Computed values

Calculations on an O atom (neighbours Zn at 1.96 Å (which has 3 O), In at 2.09 Å (5 O), In at 2.12 Å (5 O); 3.19 Å from the defect) at interstitial H (charge -1; as H on metal; nearest metals Zn at 1.6 Å, Zn at 1.7 Å, Ga at 3.7 Å, In at 3.8 Å and Zn at 3.9 Å) in amorphous InGaZnO4 of low density (4.75 g/cm³) with r2SCAN meta-GGA (remark: such values missed their lab check; a learned potential made the glass; usually not the lowest form at this charge; includes a lasting rearrangement of the glass) yield a ¹⁷O QCC (C_Q) of 4.12 MHz and an EFG asymmetry parameter η of 0.65.
With transition-state theory on r2SCAN+rVV10, we obtain for the reaction Si2H6(g) → SiH3* + SiH3* (dissociative adsorption; SiH3 goes to the Ge atom and SiH3 to the Si atom) at neighbouring atoms of two dimers in one row (bare Si and bare Ge) on 2×1-reconstructed Si(001), otherwise H-terminated (2.36 nm² cell) (remark: this method missed its lab check on barriers) a log10 of the surface reaction rate constant in s⁻¹, starting from the adsorbed state, at 800 °C of 10.4 and a log10 of the surface reaction rate constant in s⁻¹, starting from the adsorbed state, at 1000 °C of 10.7.
Calculations on gaseous Ni(OMe)⁻ (triplet, anion of: methoxonickel) with ωB97X-D3(BJ) (remark: a ground state's spin is unsure) yield a Ni Hirshfeld charge of -0.48 e, a Hirshfeld charge of the OMe group of -0.52 e, a Hirshfeld spin population on the Ni atom of 1.89 and a Hirshfeld spin population on the methoxy ligand of 0.11.
Calculations on PhSH adsorbed on amorphous Al2O3 with 7.2 OH per nm² (coverage 0.90 per nm², intact) with r2SCAN+rVV10 (remark: one small patch, and a learned potential made the glass; the surface is metastable, as it has a lower form) yield a shortest S-Al bond length between adsorbate and surface of 2.67 Å and a largest-magnitude change in S-C bond length on adsorption (signed) of 0.014 Å.
With HSE06 on r2SCAN geometries, we obtain for an O atom (bonded to 3 In and 1 Zn; 3.58 Å from the defect) at an O vacancy (charge +2; the missing O was bonded to 3 In; nearest metals In at 2.1 Å, In at 2.3 Å, In at 2.5 Å, In at 2.9 Å and In at 3.4 Å) in amorphous In-Ga-Zn-O (In:Ga:Zn = 10:1:1) (remark: such values missed their lab check; a learned potential made the glass; the sign means little, as η is near 1) a ¹⁷O QCC (C_Q) of 2.26 MHz.
With transition-state theory on ωB97M-V//r2SCAN+rVV10, we obtain for the reaction [C2H2N3]* + HfCp(NMe2)3 → NMe2* + [C2H2N3]Hf(C5H5)(NMe2)2 (HfCp(NMe2)3 = (cyclopentadienyl)tris(dimethylamido)hafnium) at a full inhibitor layer of 1,2,4-triazole (bound by triazole + NH2* → C2H2N3* + NH3; 3.4 per nm²), less one molecule per cell, on a-Si$_3$N$_4$ with an areal density of 4.3 per nm² for NH$_2$ and 4.3 per nm² for NH (1.16 nm² cell, gas at 10 Pa) (remark: not checked against measurements; a lower path may exist; its edge-sharing tetrahedra may be unusually reactive; one patch of a glass that a learned potential made; the slab has a lower form; with estimated vibrations) a log10[k(250 °C)/s⁻¹] for the adsorbed precursor state reacting of -10.9.
With HSE06-D3(BJ)//r2SCAN+rVV10, we obtain for the reaction Zr(hfac)2* + 2 F* → Zr vacancy + ZrF2(hfac)2(g) at a top Zr atom (originally bonded to 6 F) on β-ZrF4(-111) (1.80 nm² cell) (remark: not checked against measurements) a desorption energy (E$_{des}$) of the etch product of 2.11 eV.
Calculations on the reaction Co(CH3CH(CH3)NCHCNCH(CH3)CH3)(iPr-dad)* → Co(iPr-dad)* + CH3CH(CH3)NCHCNCH(CH3)CH3* on Si-terminated CoSi2(111) (iPr-dad: 1,4-diisopropyl-1,4-diazabutadiene) with harmonic transition-state theory on optB88-vdW//rev-vdW-DF2 (remark: the same calculation in rev-vdW-DF2 missed its lab check on barriers; the barrier may be too low, as DFT didn't follow the whole path; the barrier may be far too high, as the path may not begin at the reactant's lowest pose; DFT didn't follow the whole path) yield a log10 of the backward rate constant in site⁻¹ s⁻¹ at 300 °C and unit coverages of -1.2.